triclinic C20H10ClN5OS [P-1] was studied in r2SCAN+rVV10, where its nearest neighbours (H–N) equals 1.02 Å, its nearest neighbours (C–H) equals 1.08 Å, its nearest neighbours (C–N) equals 1.16 Å, its nearest neighbours (C–O) equals 1.22 Å, its nearest neighbours (C–C) equals 1.38 Å and its nearest neighbours (C–S) equals 1.73 Å.

orthorhombic Hf3O3N2 [Cmc21] was studied in HSE06, where its computed least direct gap equals 4.68 eV, its computed band gap with spin-orbit coupling equals 4.56 eV and its computed least direct gap with spin-orbit coupling equals 4.64 eV.

Within r2SCAN, TiAl2Si [I4/mmm] is found to have an electrons per atom (filled shells, Ti 3d) of 3.2, a band centre from the Fermi level (filled shells, Ti 3d) of -2.20 eV, an electrons per atom (filled shells, Al 3p) of 2.2, a band centre from the Fermi level (filled shells, Al 3p) of -4.50 eV, an electrons per atom (filled shells, Si 3p) of 2.7 and a band centre from the Fermi level (filled shells, Si 3p) of -4.35 eV.

Within r2SCAN, trigonal Er2O2(CN2) [P-3m1] is found to have an electron density of states mass of 0.71 m_e, an effective density of conduction states at 300 K of 1.5e+19 per cm³, a distance to the next conduction band of 1.22 eV, a hole mass of 2.9 m_e, a hole density of states mass of 8.0 m_e and an effective density of valence states at 300 K of 5.7e+20 per cm³.

Within r2SCAN, cubic Ba2PdNbO6 [Fm-3m] is found to have a states at the Fermi level of 0.13 per eV per atom.

Within r2SCAN, monoclinic NbPd4Cu [C2/m] (remark: metallic, and in good metals electrons carry most of the heat) is found to have a bulk over shear modulus of 2.99, a longitudinal sound speed of 5.01 km/s, a transverse sound speed of 2.41 km/s, a mean sound speed of 2.71 km/s, a Debye temperature of 329 K and a minimum lattice thermal conductivity of 0.91 W/(m K).

Within r2SCAN, orthorhombic Sr3Au4Ga4 [Immm] is found to have an elastic constant (C44) of 18.3 GPa, an elastic constant (C55) of 27.9 GPa and an elastic constant (C66) of 20.9 GPa.

monoclinic Ca3Ag2Sn4 [C2/m] was studied in r2SCAN, where its energy of formation equals -0.53 eV per atom.

triclinic BaAu2GeSeS3 [P1] was studied in r2SCAN+rVV10 shifted to the HSE06 gap, where its refractive index at 589 nm (at 48° from b) equals 2.70, its refractive index at 589 nm (at 64° from c) equals 2.84 and its refractive index at 589 nm (at 21° from a) equals 2.90.

Within r2SCAN shifted to the HSE06 gap + SOC, monoclinic CsBiSiO4 [P21/m] is found to have a refractive index at 589 nm (at 3° from c) of 1.82, a refractive index at 589 nm (along b) of 1.85 and a refractive index at 589 nm (nearly perpendicular to the bc plane) of 1.91.

monoclinic TlCrBr4 [C2/c] was studied in HSE06, where its sizes of the largest moments within atomic spheres (Cr) equals 2.90 μB.

Within r2SCAN, La5Ni2Al3 [Cmcm] is found to have a mean Bader basin volume (La) of 27.2 Å³, a mean Bader basin volume (Ni) of 22.9 Å³ and a mean Bader basin volume (Al) of 24.9 Å³.

tetragonal K2CdFeO4 [I-4] was studied in HSE06, where its computed least direct gap equals 2.62 eV.

monoclinic Y2AuGa3 [Cm] was studied in r2SCAN, where its electrons per atom (filled shells, Y 4d) equals 2.1, its band centre from the Fermi level (filled shells, Y 4d) equals -2.48 eV, its electrons per atom (filled shells, Au 5d) equals 9.5, its band centre from the Fermi level (filled shells, Au 5d) equals -5.32 eV, its electrons per atom (filled shells, Ga 4s) equals 1.1 and its band centre from the Fermi level (filled shells, Ga 4s) equals -6.97 eV.

Within r2SCAN+rVV10, tetragonal SrScBi [I4/mmm] is found to have a site moments (Sc) of 0.55 μB.

Within r2SCAN, tetragonal BaIrSn3 [I4mm] is found to have a permittivity at 633 nm (ε1) of 0.50 and a permittivity at 633 nm (ε2) of 16.

Within r2SCAN, tetragonal ScNiAs2 [P4/nmm] is found to have a states at the Fermi level of 0.80 per eV per atom.

Ti4Ni2Zn5 [P2/m] was studied in r2SCAN, where its net moment equals 0.01 μB per atom.

monoclinic Rb2NaAl2(PO4)3 [P21/c] was studied in r2SCAN, where its nearest neighbours (P–O) equals 1.51 Å, its nearest neighbours (Al–O) equals 1.74 Å, its nearest neighbours (Na–O) equals 2.28 Å and its nearest neighbours (Rb–O) equals 2.87 Å.

VPd6Hg [P4/mmm] was studied in r2SCAN, where its volume equals 15.3 Å³ per atom.

La2Pd4AuSi3 [P-4m2] was studied in r2SCAN, where its nearest neighbours (Pd–Si) equals 2.37 Å, its nearest neighbours (Pd–Au) equals 2.65 Å and its nearest neighbours (La–Pd) equals 3.21 Å.

Within r2SCAN, monoclinic Zn4O(AsO4)2 [P21/c] is found to have an elastic constant (C11) of 190 GPa, an elastic constant (C12) of 77.0 GPa, an elastic constant (C13) of 94.2 GPa, an elastic constant (C22) of 126 GPa, an elastic constant (C23) of 77.0 GPa and an elastic constant (C33) of 179 GPa.

Within r2SCAN, tetragonal TaV2Mo [P4/mmm] is found to have a nearest neighbours (V–Mo) of 2.65 Å and a nearest neighbours (Ta–V) of 2.74 Å.

hexagonal MgRh6SiSb3 [P-6m2] was studied in r2SCAN, where its bulk modulus equals 173 GPa.

Within r2SCAN+rVV10, monoclinic C8H16N2O6S [C2/c] is found to have a distance to the next valence band of 0.00 eV.

Within r2SCAN+U, monoclinic Li2CoO3 [C2/m] is found to have an electron density of states mass of 7.2 m_e, an effective density of conduction states at 300 K of 4.8e+20 per cm³, a distance to the next conduction band of its spin of 0.15 eV, a hole mass of 3.4 m_e, a hole density of states mass of 3.6 m_e and an effective density of valence states at 300 K of 1.7e+20 per cm³.

orthorhombic LiHg2I [Cmcm] was studied in r2SCAN+rVV10, where its volume equals 28.1 Å³ per atom.

Within r2SCAN+rVV10, C20H36I2N4NiO2 [P-1] is found to have an energy above hull of 157 meV/atom, a cohesive energy of 4.34 eV/atom, a density of 1.86 g/cm³ and a formation energy with spin-orbit coupling of -0.169 eV/atom.

The 99Ru Mössbauer spectrum of TiNb5Ru10B4 [P4/m] was studied in r2SCAN, where its mean isomer shift against Ru metal equals -0.10 mm/s.

Within r2SCAN, rhombohedral Y2(SO4)3 [R-3c] is found to have an electron density of states mass of 13 m_e, an effective density of conduction states at 300 K of 1.1e+21 per cm³, a distance to the next conduction band of 0.00 eV, a hole mass of 9.3 m_e, a hole density of states mass of 9.1 m_e and an effective density of valence states at 300 K of 6.9e+20 per cm³.

Within r2SCAN, orthorhombic La2ZnAl [Pmm2] is found to have a quadrupole coupling size (Al) of 4.12 MHz and a highest NQR line (Al) of 1.21 MHz.

CoNi3Pd [P21/m] was studied in r2SCAN, where its plasma frequency equals 5.48 eV, its rms Fermi velocity equals 3.31 ×10⁵ m/s, its resistivity times mean free path equals 8.59 ×10⁻¹⁶ Ω m², its lowest plasma frequency equals 4.78 eV, its highest plasma frequency equals 6.33 eV and its resistivity times mean free path along best axis equals 5.91 ×10⁻¹⁶ Ω m².